monoclinic TaW3Mo3N7 [Cm], Nb dopant on a Mo site (Nb(Mo)) (site 1 of 3), 1 out of 9 by HSE => electronic DOS in a window of about ±0.4 eV centered on the Fermi energy 0.369 states/eV per atom
corundum-type V2O3 [R-3c], (11-20) surface, 4.8 Å film by HSE (remark: doubtful) => calculated band gap 0.21 eV [measured: bulk V2O3 (phase not stated): band gap = 0.66 eV (low-temperature insulating phase)]
monoclinic Y3Cu4Zn2 [C2/m], (010) slab, t_film = 6.4 Å by r²SCAN => ⟨dNN⟩ 2.595 Å, height difference between the highest and lowest nuclei in the film 4.428 Å, shortest interatomic distance 2.442 Å
Co2AlSi, (110) film, with a thickness of about 8 Å, orientation given in the ordered crystal's own axes by vdW-DF-C09 => calculated band gap 0.00 eV
orthorhombic Y5Rh2Pt [Fmmm], neutral vacant Pt site (Va(Pt)), 32-atom cell, chemical potentials of the pure elements by rev-vdW-DF2 (remark: doubtful: it includes the strain energy of another functional's geometry) => defect formation enthalpy ΔHf 3.63 eV
YAl3O6 [C2/c] by HSE => formation energy -3.29 eV atom⁻¹
tetragonal Hf5Te4 [I4/m] by MACE-MPA-0 (machine-learned potential) => formation energy -0.68 eV atom⁻¹
ZrV2Te6, Bi dopant on a Te site (Bi(Te)) (next to 2 V and 1 Zr) in a sheet, 1 out of 18 by HSE (remark: doubtful) => electron work function 5.22 eV
orthorhombic Co4Ni [Immm], (010) slab, t_film = 5.2 Å by HSE12s (remark: doubtful: the cells may be in different spin or electronic states, so their differences needn't come from the stated change) => net spin moment 1.98 μB per atom
tetragonal NbSn2 [I4/mmm], (100) slab, t_film = 9.1 Å by r²SCAN+SOC => electronic DOS in a window of about ±0.2 eV centered on the Fermi energy 0.752 states/eV per atom
monoclinic Sc2InN3 [C2/c], (010) slab, t_film = 9.6 Å by GGA-PBEsol => ionization potential (IP) 4.26 eV
Fe3Pt2, (001) film, t_film ≈ 9 Å, surface ∥ parent {100}_cubic, outermost Fe → Mn by MVS => calculated band gap 0.00 eV
monoclinic CaSn2Se3 [C2/m], (010) slab, t_film = 6.3 Å by r²SCAN+rVV10 => electron work function 4.77 eV
orthorhombic TlCO2H [Pnna], (001) slab, t_film = 5.8 Å by SevenNet-l3i5 (machine-learned potential) => E_surf 0.16 J/m²
monoclinic Ag2Zn8Ga [C2/m], (100) slab, t_film = 13.4 Å by r²SCAN => E_surf 1.08 J/m²
trigonal Sc3Ni8In [P3m1], neutral vacant Ni site (Va(Ni)) (site 1 of 4), calculated in a cell of 36 atoms by HSEsol => electronic DOS in a window of about ±0.4 eV centered on the Fermi energy 0.464 states/eV per atom
trigonal GaAl5N6 [P3m1], neutral vacant Al site (Va(Al)) (site 1 of 5), 48-atom cell, chemical potentials of the pure elements by PET-OMat-S+D3(BJ) (machine-learned potential) => defect formation enthalpy ΔHf 9.01 eV
SrIn2SnO6, (11-20) film, with a thickness of about 11 Å, orientation given in the ordered crystal's own axes by WC => electron affinity χ 4.56 eV
monoclinic Mg3Au2Ag2 [C2/m], In dopant on a Mg site (In(Mg)) (next to 2 Ag, 6 Au and 6 Mg), 1 out of 12 by LDA (remark: doubtful: it includes the strain energy of another functional's geometry) => substitution energy E_sub 0.63 eV
Ti13Si3 [Pmm2] by r²SCAN => electronic DOS in a window of about ±0.4 eV centered on the Fermi energy 0.961 states/eV per atom
hexagonal Y5Sn3 [P63/mcm], Zn dopant on a Sn site (Zn(Sn)), 1 out of 12 by LDA => electronic DOS in a window of about ±0.4 eV centered on the Fermi energy 0.772 states/eV per atom
trigonal ZrTi2Pt3Si3 [P3m1], Al dopant on a Si site (Al(Si)) (site 1 of 3), 1 out of 12 by PET-OMat-S (machine-learned potential) => substitution energy E_sub 0.08 eV
VN [I41md] by PBEsol+DMFT => largest screened d-shell local moment in the paramagnetic phase 0.000 μ_B, largest instantaneous d-shell moment m_inst 1.669 μ_B
B20 PtAl [P213], Sb dopant on a Pt site (Sb(Pt)), 1 out of 16 by HSE => substitution energy E_sub 4.82 eV
Ba2ZnAl7 [P-4m2], neutral Al interstitial, 40-atom cell by GGA-PBEsol => electronic DOS in a window of about ±0.4 eV centered on the Fermi energy 0.303 states/eV per atom
monoclinic ScSbO4 [C2/c], Se dopant on an O site (Se(O)) (next to 2 Sb and 1 Sc), 1 out of 16 by LC-ωPBE => calculated maximum gap around the Fermi energy 9.006 eV, calculated E_LUMO − E_HOMO 9.006 eV
tetragonal Ru4Pt3 [I4/mmm], neutral Ru-on-Pt antisite (Ru(Pt)) (next to 8 Pt and 4 Ru), calculated in a cell of 35 atoms by HISS => electronic DOS in a window of about ±0.4 eV centered on the Fermi energy 0.660 states/eV per atom
hexagonal FeCo4Pt [P6/mmm], (10-10) slab, t_film = 10.4 Å by GGA-PBEsol => electron work function 4.38 eV
tetragonal ordered Hf1.5Zr0.5CN [P4mm] by SCAN (remark: doubtful) => electronic DOS in a window of about ±0.4 eV centered on the Fermi energy 0.178 states/eV per atom
monoclinic Cs2NH5 [Cm], (010) slab, t_film = 10.9 Å by GGA-PBEsol => E_surf 0.16 J/m²
trigonal HfZrC [P3m1], (11-20) slab, t_film = 4.9 Å by HSE => electron work function 3.10 eV
cubic CaMgAg4 [F-43m] by LDA (VWN) => electronic DOS in a window of about ±0.4 eV centered on the Fermi energy 0.483 states/eV per atom